Calculated properties

H-passivated Si(001)-(2×1) with rebonded SB step edges, reaction H* + H* → H2(g) (recombinative desorption) at two neighbouring rebonded atoms at a step's foot (Si-H and Si-H), in-plane supercell area 4.73 nm² by transition-state theory on RPBE//r²SCAN+rVV10 (remark: r2SCAN+rVV10 missed its lab check on barriers) => log10[k(400 °C)/s⁻¹] -1.6, log10[k(600 °C)/s⁻¹] 2.0, log10[k(800 °C)/s⁻¹] 4.3, log10[k(1000 °C)/s⁻¹] 5.9
wurtzite CoO(0001) with 5.7 bridging OH per nm² (a model of cobalt's native oxide), reaction [C2H3O2]* + Ru(tmm)(CO)3 → [C2H3O2]Ru(tmm)(CO)2* + CO (Ru(tmm)(CO)3 = tricarbonyl(trimethylenemethane)ruthenium) at a full inhibitor layer of acetic acid (bound by AcOH + OH* → C2H3O2* + H2O; 5.7 per nm²), less one molecule per cell,, 1.40 nm² cell by HSE06-D3(BJ)//r²SCAN+rVV10 (remark: not checked against measurements; an unconfirmed saddle) => ΔE‡ relative to the separated reactants 2.20 eV, Ea from the adsorbed state 2.88 eV
gas-phase reaction [NbBr5]2 → 2 NbBr5 by a collision-limit estimate on ωB97M-V//PBE0-D3(BJ) (remark: not checked against measurements; at the collision or kT/h limit) => log₁₀ of the upper-bound high-pressure-limit rate coefficient in s⁻¹ at 200 °C 13.0
SiCl2N(C(CH3)(NCH3))(CH3)* on NiSi(111) (Ni/Si termination) by rev-vdW-DF2 => d_N–Si of the adsorbed species 1.91 Å, maximum Si-Cl bond length within the adsorbate 2.13 Å
amorphous InGaZnO4, O atom (bonded to 1 In, 2 Ga and 1 Zn; 2.95 Å from the defect) at interstitial H (charge +1; as a hydroxyl; nearest metals Ga at 2.4 Å, Zn at 2.4 Å, Zn at 2.5 Å, Zn at 2.8 Å and Ga at 2.9 Å) by r2SCAN (remark: not checked against measurements; a learned potential made the glass; without the cell's charged background, about 0.2 eV higher per unit of positive charge; with the core hole its sign may differ) => initial-state chemical shift of the O 1s binding energy from its mean in the defect-free film 0.30 eV, initial-state oxygen 1s core-electron binding energy minus that of the same atom without the defect -0.18 eV
Mo(110), with half a layer of O in threefold hollows (2×1), surface Mo atom (bonded to O and 10 Mo, and to C of the adsorbate; 1.1 Å below the adsorbate-free surface's top heavy atom; one of 2 alike) beside reacted AlMe2(OiPr) (split into C4H10AlO (on Mo and O) and CH3 (on Mo)), coverage 0.89 per nm² by RPBE ΔSCF on r²SCAN+rVV10 geometries (remark: its lab check passed, but had no case like this; other products may be lower) => binding energy of the Mo 3d5/2 photoemission line (zero at the Fermi level, calibrated using one measured line) 227.95 eV, Mo 3d5/2 binding energy shift relative to the substrate peak 0.06 eV
gaseous Co(SiCl3)(CO), name: carbonyl(trichlorosilyl)cobalt by ωB97X-D3(BJ) => Co Hirshfeld charge 0.24 e, Hirshfeld charge on the trichlorosilyl ligand -0.32 e, Hirshfeld partial charge on the carbonyl (CO) ligand 0.09 e, Hirshfeld spin density on Co 2.05, Hirshfeld spin population on the trichlorosilyl ligand 0.00, Hirshfeld spin density on the CO ligand -0.05
non-crystalline In–Ga–Zn oxide with [In]:[Ga]:[Zn] = 1:2:1, O atom (of a hydroxyl; neighbours Ga at 1.85 Å (which has 4 O), In at 2.11 Å (6 O); H at 1.003 Å; 1.0 Å from the defect) at interstitial H (charge +1; as a hydroxyl; nearest metals Ga at 2.5 Å, Ga at 2.5 Å, In at 2.6 Å, Ga at 2.9 Å and Ga at 3.3 Å) by r²SCAN ΔSCF (remark: a learned potential made the glass; without the cell's charged background, about 0.2 eV higher per unit of positive charge) => O 1s binding energy relative to the average for oxygen in the defect-free film 0.98 eV
non-crystalline In–Ga–Zn oxide with [In]:[Ga]:[Zn] = 10:1:1, O atom (bonded to 4 In; 3.04 Å from the defect) at an O vacancy (charge 0; the missing O was bonded to 3 In; nearest metals In at 1.8 Å, In at 2.3 Å, In at 2.3 Å, In at 3.1 Å and In at 3.6 Å) by r2SCAN (remark: not checked against measurements; a learned potential made the glass; it may ionize in a larger cell; with the core hole its sign may differ) => initial-state chemical shift of the O 1s binding energy from its mean in the defect-free film 0.26 eV, initial-state oxygen 1s core-electron binding energy minus that of the same atom without the defect 0.12 eV
wurtzite zinc oxide in P63mc, substitutional vanadium on the Zn site, q = +3, defect density 1×10²⁰ cm⁻³, without phonon-carrier scattering by PBEsol (partly with r²SCAN force constants) + T-matrix and Boltzmann transport (remark: the same calculation in r2SCAN missed its lab check on dopants that give free carriers; the defect's scattering is probably a little low) => phonon thermal conductivity normal to the c-axis at room temperature 24.9 W/m·K, phonon thermal conductivity parallel to the c-axis at room temperature 26.7 W/m·K
SiF2Br + Cl⁺ + 2e⁻ channel in the electron ionization of gas-phase SiF2ClBr by PBE0-D3(BJ)//ωB97X-D3(BJ) (remark: not checked against measurements) => 0 K thermochemical threshold energy 17.71 eV
hydroxylated monoclinic ZrO2(-111), with 4.5 bridging OH per nm², reaction O-[C4H12NSi]* + HfCl4 → O-HfCl3* + [C4H12NSi]Cl* at a full inhibitor layer of bis(dimethylamino)dimethylsilane (bound by SiMe2(NMe2)2 + H* → SiC4H12N* + C2H7N; 2.3 per nm²), less one molecule per cell,, 1.33 nm² cell, gas at 10 Pa by transition-state theory on r²SCAN+rVV10 (remark: not checked against measurements; with estimated vibrations) => log10 of the forward prefactor in s⁻¹ at 250 °C, with the adsorbed state as the initial state 13.1, lg(k/s⁻¹) for the reaction starting from the adsorbed state, 250 °C -11.0
rutile TiO2 with 1 Be for Ti and 2 F for O in 8 formula units, lowest arrangement found, stress-free, space group Cm by HSE06 on r²SCAN+rVV10 geometries (remark: not checked against measurements) => theoretical energy gap 3.80 eV
atomic N adsorbed on Al-terminated γ-TiAl(110), slab cell with a surface area of 1.37 nm² by RPBE//rev-vdW-DF2 (remark: not checked against measurements; the surface itself rearranges; may be far too high, as forms that rebuild the surface were set aside) => mean formation energy per adsorbate at 14.6 per nm², against N2(g) -1.17 eV
methylated a-SiO2 (SiOCH model) with 2.8 Si-CH3 and 1.4 OH per nm², (1-ethyl-1,4-cyclohexadiene)(ethylbenzene)ruthenium adsorbed, in-plane cell area 1.45 nm² by rev-vdW-DF2//r²SCAN+rVV10 (remark: not checked against measurements; one patch of a glass that a learned potential made; the slab may have a lower form) => molecular E_ads, negative for exothermic adsorption -0.78 eV
gas-phase reaction NbO(NMe2)3 → Nb(O)H(NMe2)2 + MeN=CH2 by transition-state theory on r²SCAN-D4//PBE0-D3(BJ) (remark: not checked against measurements; the saddle lies below the separated products) => log10 of the high-pressure-limit unimolecular rate constant k∞ in s⁻¹ at 200 °C -7.0, log10 of the high-pressure-limit unimolecular rate constant k∞ in s⁻¹ at 300 °C -3.4, log10 of the high-pressure-limit unimolecular rate constant k∞ in s⁻¹ at 400 °C -0.9
indium zinc oxide (amorphous, 1 In per 3 Zn), Zn atom (bonded to 4 O at 1.91 to 2.05 Å), sample 1, generated by quenching, no defect introduced by LAK on r²SCAN geometries (remark: such values missed their lab check; a learned potential made the glass) => ⁶⁷Zn NMR quadrupolar coupling parameter C_Q 22.1 MHz
cobalt aluminide in Pm-3m, free-standing [111] NW (diameter 1.06 nm), wire stoichiometry Al19Co19, 38-atom 1D unit cell, axial current, 300 K, resolved by projection on spheres around the atoms by PBEsol => G_undercoordinated/G_total (ballistic) 76.0 %
cyclo[CCH2CH2CHCH(O)CH2CH2CH]* → cyclo[CCCH2CH2CH(O)CHCH2CH2]* + H* on Ir(211) by r²SCAN+rVV10//rev-vdW-DF2 (remark: not checked against measurements) => energy of reaction with all species adsorbed separately -0.77 eV
InAl7N8 in Cm, Ta interstitial, ordered phase of the alloy by HSE06 (remark: a lower state may be missing; spin-orbit coupling matters here, and is left out; less sure for a partly filled d or f shell; the host's gap may be too narrow; this method missed its lab check) => (3+/4+) transition level above the valence band 1.72 eV, (3+/4+) transition level below the conduction band 2.83 eV, (2+/3+) triple donor level above the valence band 2.60 eV, (2+/3+) triple donor level below the conduction band 1.95 eV
ring fragment cyclo[CH(SiCl2)CHCHCHCH] bound to the Si-terminated (111) surface of C54-type TiSi2 by RPBE//rev-vdW-DF2 (remark: the same calculation in rev-vdW-DF2 missed its lab check) => formation energy relative to HCl(g), SiH4(g), CH4(g) and H2(g) 5.50 eV
amorphous In-Ga-Zn oxide (In:Ga:Zn = 3:1:2), O atom (bonded to 2 In and 1 Ga at 1.83 to 2.14 Å), defect-free, quenched sample 5 by HSE06 on r²SCAN geometries (remark: such values missed their lab check; a learned potential made the glass) => C_Q (e²qQ/h) of ¹⁷O 5.01 MHz
cubic BAs in F-43m, interstitial O, neutral, 1e20 defects/cm³ by HSE06 (partly with r²SCAN force constants) + T-matrix and Boltzmann transport (remark: the same calculation in r2SCAN missed its lab check; from a small supercell, whose images affect the defect strongly; rough, as an atom is too loosely held to be harmonic) => average phonon-defect scattering rate at 1.5 THz 45 ns⁻¹, average phonon-defect scattering rate at 2 THz 0.64 ns⁻¹, average phonon-defect scattering rate at 3 THz 2.2 ns⁻¹, average phonon-defect scattering rate at 4 THz 20 ns⁻¹, average phonon-defect scattering rate at 6 THz 41 ns⁻¹, average phonon-defect scattering rate at 8 THz 34 ns⁻¹
tetragonal strontium disilicide, r2SCAN-optimized geometry by r²SCAN + Boltzmann transport with a constant mean free path (remark: this method missed its lab check; a component's sign depends on the scattering that is assumed; the bands' parts of the mean Hall coefficient nearly cancel, so unequal scattering could change even its sign) => weak-field ordinary Hall coefficient at 295 K with the magnetic field along the a axis 1.85 ×10⁻¹⁰ m³/C, normal Hall coefficient at 295 K in a weak magnetic field parallel to c (negative for n-type conduction) -1.07 ×10⁻¹⁰ m³/C, direction-averaged ordinary low-field Hall coefficient RH at 295 K (negative for electrons) 0.877 ×10⁻¹⁰ m³/C